Compound  Symmetry  Case  Theory  Cohesive energy E<sub>coh</sub> [eV per atom]  experiment
Li2SiO3  Cmc21  on the r2SCAN structure  AFQMC  5.50  -
RbCu<sub>2</sub>VS<sub>4</sub>  #40  -  r2SCAN+rVV10  4.27  -
rocksalt EuTe  #225  -  r²SCAN  4.19  -
α-BiTaO<sub>4</sub>  -  -  r²SCAN  6.03  -
rocksalt TaC  -  at the r²SCAN equilibrium geometry  RPA  8.31  cohesive energy = 8.48 eV per atom
B20 PdGa  -  -  r²SCAN  4.12  -
Ba<sub>3</sub>MgSb<sub>2</sub>O<sub>9</sub>  #194  -  r2SCAN+rVV10  5.26  -
monoclinic B2S3  P21/c  -  r2SCAN+rVV10  4.85  B2S3 (phase not stated): cohesive energy = 4.4 eV per atom (heats of formation)
rock-salt CrN  Fm-3m  -  r²SCAN  5.00  cohesive energy = 5.14 eV per atom (NaCl type)
cubic CsSnCl<sub>3</sub>  #221  -  r²SCAN  3.20  -
V2AlC MAX phase  P63/mmc  -  r2SCAN+rVV10  5.93  -
Cu<sub>3</sub>CdTi<sub>4</sub>O<sub>12</sub>  #204  -  r2SCAN+rVV10  5.77  -
MgCu2-type GdAl<sub>2</sub>  -  -  r²SCAN  4.30  -
α-Co<sub>2</sub>SiO<sub>4</sub>  -  -  r2SCAN+rVV10  5.70  -
calcite-type manganous carbonate  -  on the r2SCAN+U structure  RPA  5.17  -
Co2Al5  P63/mmc  -  r²SCAN  4.32  -
cubic Ru4CeP12  Im-3  -  r²SCAN  4.88  -
zincblende CuI  -  r2SCAN+rVV10 optimized structure  RPA  2.53  cohesive energy = 124.6 kcal/mol (298 K)
CsCl-type LuPd  #221  at the r²SCAN equilibrium geometry  RPA  4.75  -
V<sub>6</sub>O<sub>13</sub>  #12  -  r²SCAN  6.01  -
Ru<sub>2</sub>Si<sub>3</sub>  #60  -  r²SCAN  5.93  -
Rb<sub>2</sub>CuCl<sub>4</sub>  #64  -  r²SCAN  3.13  -
wolframite-type MgWO4  P2/c  on the r2SCAN structure  diffusion Monte Carlo  6.00  -
HfAg  #129  -  r²SCAN  4.73  -
rock-salt ScN  Fm-3m  -  r2SCAN+rVV10  6.76  cohesive energy = 6.7 eV per atom (rock-salt)
Li<sub>2</sub>Pt<sub>3</sub>B  #212  -  r²SCAN  5.00  -
NaCl-type CeN  -  -  r²SCAN  6.08  cohesive energy = 293 kcal/mol (six-coordinate structure)
FeSi-type ReSi  -  at the r²SCAN equilibrium geometry  RPA  6.41  -
alpha-Co  #194  -  r²SCAN  4.67  cohesive energy = 428.4 kJ/mol
UB<sub>2</sub>  #191  -  r²SCAN  6.55  cohesive energy = 430.3 kcal/mol, or 6.22 eV per atom (derived from the formation enthalpy)
body-centered cubic Ta  -  -  r2SCAN+rVV10  8.34  cohesive energy = 8.12 eV per atom (heat of sublimation)
spinel ZnCr<sub>2</sub>S<sub>4</sub>  #227  -  r²SCAN  3.97  -